Computed values

Compound; Space group; Method; Free-carrier plasma frequency [eV]; r.m.s. Fermi speed [×10⁵ m/s]; ρ_0 × λ [×10⁻¹⁶ Ω m²]; Plasma frequency along the direction where it is lowest [eV]; Maximum plasma frequency [eV]; ρλ product along the best axis [×10⁻¹⁶ Ω m²]
Ca₂NiIrSn₄; Amm2; DFT (r2SCAN); 4.08; 6.09; 18.9; 3.63; 4.33; 15.9
YSc₂Zr; C2/m; DFT (r2SCAN); 1.87; 1.82; 27.6; 1.48; 2.37; 17.7